Calculated properties

binary-encounter-Bethe (BEB) theory on Hartree-Fock orbitals with an ωB97M-V threshold run on gaseous BCl3(thf), name: trichloro(tetrahydrofuran)boron (remark: not checked against measurements) finished: σ_ion (total, electron impact, 100 eV) = 21.0 Å², σ_ion (total, electron impact, 200 eV) = 16.7 Å², σ_ion (total, electron impact, 500 eV) = 9.80 Å², σ_ion (total, electron impact, 1000 eV) = 5.94 Å²
binary-encounter-Bethe (BEB) theory on Hartree-Fock orbitals with an ωB97M-V threshold run on gaseous SiH3(hfac), name: (hexafluoroacetylacetonato)silane (remark: not checked against measurements) finished: σ_ion (total, electron impact, 100 eV) = 18.2 Å², σ_ion (total, electron impact, 200 eV) = 16.3 Å², σ_ion (total, electron impact, 500 eV) = 10.5 Å², σ_ion (total, electron impact, 1000 eV) = 6.64 Å²
binary-encounter-Bethe (BEB) theory on Hartree-Fock orbitals with an ωB97M-V threshold run on gaseous AlF2I, name: difluoroiodoaluminium (remark: not checked against measurements) finished: σ_ion (total, electron impact, 100 eV) = 8.34 Å², σ_ion (total, electron impact, 200 eV) = 6.71 Å², σ_ion (total, electron impact, 500 eV) = 4.03 Å², σ_ion (total, electron impact, 1000 eV) = 2.47 Å²
binary-encounter-Bethe (BEB) theory on Hartree-Fock orbitals with an ωB97M-V threshold run on gaseous ZnMeBr, name: bromo(methyl)zinc (remark: not checked against measurements) finished: σ_ion (total, electron impact, 100 eV) = 9.69 Å², σ_ion (total, electron impact, 200 eV) = 7.69 Å², σ_ion (total, electron impact, 500 eV) = 4.67 Å², σ_ion (total, electron impact, 1000 eV) = 2.92 Å²
binary-encounter-Bethe (BEB) theory on Hartree-Fock orbitals with an ωB97M-V threshold run on gaseous AsOBr3, name: tribromooxoarsenic (remark: not checked against measurements) finished: σ_ion (total, electron impact, 100 eV) = 14.5 Å², σ_ion (total, electron impact, 200 eV) = 11.2 Å², σ_ion (total, electron impact, 500 eV) = 6.44 Å², σ_ion (total, electron impact, 1000 eV) = 3.86 Å²
binary-encounter-Bethe (BEB) theory on Hartree-Fock orbitals with an ωB97M-V threshold run on gaseous Sb(CF3)Cl2, name: dichloro(trifluoromethyl)antimony (remark: not checked against measurements) finished: σ_ion (total, electron impact, 100 eV) = 13.2 Å², σ_ion (total, electron impact, 200 eV) = 10.9 Å², σ_ion (total, electron impact, 500 eV) = 6.69 Å², σ_ion (total, electron impact, 1000 eV) = 4.13 Å²
binary-encounter-Bethe (BEB) theory on Hartree-Fock orbitals with an ωB97M-V threshold run on gaseous BMe(OMe)2, name: dimethoxy(methyl)borane (remark: not checked against measurements) finished: σ_ion (total, electron impact, 100 eV) = 12.7 Å², σ_ion (total, electron impact, 200 eV) = 10.4 Å², σ_ion (total, electron impact, 500 eV) = 6.30 Å², σ_ion (total, electron impact, 1000 eV) = 3.86 Å²
binary-encounter-Bethe (BEB) theory on Hartree-Fock orbitals with an ωB97M-V threshold run on gaseous SiH3(iPr), name: isopropylsilane (remark: not checked against measurements) finished: σ_ion (total, electron impact, 100 eV) = 11.9 Å², σ_ion (total, electron impact, 200 eV) = 9.18 Å², σ_ion (total, electron impact, 500 eV) = 5.27 Å², σ_ion (total, electron impact, 1000 eV) = 3.16 Å²
binary-encounter-Bethe (BEB) theory on Hartree-Fock orbitals with an ωB97M-V threshold run on gaseous SnF2Cl, name: chlorodifluorotin (remark: not checked against measurements) finished: σ_ion (total, electron impact, 100 eV) = 7.64 Å², σ_ion (total, electron impact, 200 eV) = 6.41 Å², σ_ion (total, electron impact, 500 eV) = 3.95 Å², σ_ion (total, electron impact, 1000 eV) = 2.44 Å²
binary-encounter-Bethe (BEB) theory on Hartree-Fock orbitals with an ωB97M-V threshold run on gaseous CoCl(OH), name: chloro(hydroxo)cobalt (remark: not checked against measurements; Hartree-Fock's electronic state may differ from DFT's) finished: σ_ion (total, electron impact, 100 eV) = 7.93 Å², σ_ion (total, electron impact, 200 eV) = 6.72 Å², σ_ion (total, electron impact, 500 eV) = 4.24 Å², σ_ion (total, electron impact, 1000 eV) = 2.67 Å²
binary-encounter-Bethe (BEB) theory on Hartree-Fock orbitals with an ωB97M-V threshold run on gaseous RuF2, name: ruthenium difluoride (remark: not checked against measurements; Hartree-Fock's electronic state may differ from DFT's) finished: σ_ion (total, electron impact, 100 eV) = 6.27 Å², σ_ion (total, electron impact, 200 eV) = 5.69 Å², σ_ion (total, electron impact, 500 eV) = 3.74 Å², σ_ion (total, electron impact, 1000 eV) = 2.38 Å²
binary-encounter-Bethe (BEB) theory on Hartree-Fock orbitals with an ωB97M-V threshold run on gaseous InBr3(thf), name: tribromo(tetrahydrofuran)indium (remark: not checked against measurements) finished: σ_ion (total, electron impact, 100 eV) = 25.0 Å², σ_ion (total, electron impact, 200 eV) = 19.7 Å², σ_ion (total, electron impact, 500 eV) = 11.6 Å², σ_ion (total, electron impact, 1000 eV) = 7.05 Å²
binary-encounter-Bethe (BEB) theory on Hartree-Fock orbitals with an ωB97M-V threshold run on gaseous NbF4(NHMe), name: tetrafluoro(methylamido)niobium (remark: not checked against measurements; Hartree-Fock's electronic state may differ from DFT's) finished: σ_ion (total, electron impact, 100 eV) = 11.4 Å², σ_ion (total, electron impact, 200 eV) = 10.3 Å², σ_ion (total, electron impact, 500 eV) = 6.67 Å², σ_ion (total, electron impact, 1000 eV) = 4.22 Å²
binary-encounter-Bethe (BEB) theory on Hartree-Fock orbitals with an ωB97M-V threshold run on gaseous S(O)H, name: hydridooxosulfur (remark: not checked against measurements) finished: σ_ion (total, electron impact, 100 eV) = 4.70 Å², σ_ion (total, electron impact, 200 eV) = 3.83 Å², σ_ion (total, electron impact, 500 eV) = 2.29 Å², σ_ion (total, electron impact, 1000 eV) = 1.40 Å²
binary-encounter-Bethe (BEB) theory on Hartree-Fock orbitals with an ωB97M-V threshold run on gaseous CrO2Br, name: bromodioxochromium (remark: not checked against measurements; its ionization threshold is unsure; Hartree-Fock's electronic state may differ from DFT's) finished: σ_ion (total, electron impact, 100 eV) = 8.61 Å², σ_ion (total, electron impact, 200 eV) = 7.21 Å², σ_ion (total, electron impact, 500 eV) = 4.48 Å², σ_ion (total, electron impact, 1000 eV) = 2.79 Å²
binary-encounter-Bethe (BEB) theory on Hartree-Fock orbitals with an ωB97M-V threshold run on gaseous HfH3(SH), name: trihydrido(sulfanyl)hafnium (remark: not checked against measurements; Hartree-Fock's electronic state may differ from DFT's) finished: σ_ion (total, electron impact, 100 eV) = 8.94 Å², σ_ion (total, electron impact, 200 eV) = 6.75 Å², σ_ion (total, electron impact, 500 eV) = 3.82 Å², σ_ion (total, electron impact, 1000 eV) = 2.29 Å²
binary-encounter-Bethe (BEB) theory on Hartree-Fock orbitals with an ωB97M-V threshold run on gaseous SnF3I, name: trifluoroiodotin (remark: not checked against measurements) finished: σ_ion (total, electron impact, 100 eV) = 9.65 Å², σ_ion (total, electron impact, 200 eV) = 8.03 Å², σ_ion (total, electron impact, 500 eV) = 4.95 Å², σ_ion (total, electron impact, 1000 eV) = 3.07 Å²
binary-encounter-Bethe (BEB) theory on Hartree-Fock orbitals with an ωB97M-V threshold run on gaseous SnCl3(OSiMe3), name: trichloro(trimethylsiloxo)tin (remark: not checked against measurements) finished: σ_ion (total, electron impact, 100 eV) = 23.4 Å², σ_ion (total, electron impact, 200 eV) = 18.4 Å², σ_ion (total, electron impact, 500 eV) = 10.7 Å², σ_ion (total, electron impact, 1000 eV) = 6.45 Å²
binary-encounter-Bethe (BEB) theory on Hartree-Fock orbitals with an ωB97M-V threshold run on gaseous OCH2CF3, name: 2,2,2-trifluoroethoxyl radical (remark: not checked against measurements) finished: σ_ion (total, electron impact, 100 eV) = 7.40 Å², σ_ion (total, electron impact, 200 eV) = 6.83 Å², σ_ion (total, electron impact, 500 eV) = 4.52 Å², σ_ion (total, electron impact, 1000 eV) = 2.88 Å²
binary-encounter-Bethe (BEB) theory on Hartree-Fock orbitals with an ωB97M-V threshold run on gaseous TiH4, name: titanium tetrahydride (remark: not checked against measurements; Hartree-Fock's electronic state may differ from DFT's) finished: σ_ion (total, electron impact, 100 eV) = 5.65 Å², σ_ion (total, electron impact, 200 eV) = 4.37 Å², σ_ion (total, electron impact, 500 eV) = 2.53 Å², σ_ion (total, electron impact, 1000 eV) = 1.53 Å²
binary-encounter-Bethe (BEB) theory on Hartree-Fock orbitals with an ωB97M-V threshold run on gaseous ZrCl3(OSiH3), name: trichloro(siloxo)zirconium (remark: not checked against measurements; Hartree-Fock's electronic state may differ from DFT's) finished: σ_ion (total, electron impact, 100 eV) = 16.8 Å², σ_ion (total, electron impact, 200 eV) = 13.3 Å², σ_ion (total, electron impact, 500 eV) = 7.75 Å², σ_ion (total, electron impact, 1000 eV) = 4.69 Å²
binary-encounter-Bethe (BEB) theory on Hartree-Fock orbitals with an ωB97M-V threshold run on gaseous WFCl5, name: pentachlorofluorotungsten (remark: not checked against measurements; Hartree-Fock's electronic state may differ from DFT's) finished: σ_ion (total, electron impact, 100 eV) = 18.2 Å², σ_ion (total, electron impact, 200 eV) = 14.7 Å², σ_ion (total, electron impact, 500 eV) = 8.69 Å², σ_ion (total, electron impact, 1000 eV) = 5.28 Å²
binary-encounter-Bethe (BEB) theory on Hartree-Fock orbitals with an ωB97M-V threshold run on gaseous BaCl2, name: barium dichloride (remark: not checked against measurements; too low, as an outer core shell is left out) finished: σ_ion (total, electron impact, 100 eV) = 10.8 Å², σ_ion (total, electron impact, 200 eV) = 7.88 Å², σ_ion (total, electron impact, 500 eV) = 4.34 Å², σ_ion (total, electron impact, 1000 eV) = 2.56 Å²
binary-encounter-Bethe (BEB) theory on Hartree-Fock orbitals with an ωB97M-V threshold run on gaseous B(vinyl)Cl2, name: dichloro(vinyl)borane (remark: not checked against measurements) finished: σ_ion (total, electron impact, 100 eV) = 11.8 Å², σ_ion (total, electron impact, 200 eV) = 9.21 Å², σ_ion (total, electron impact, 500 eV) = 5.34 Å², σ_ion (total, electron impact, 1000 eV) = 3.22 Å²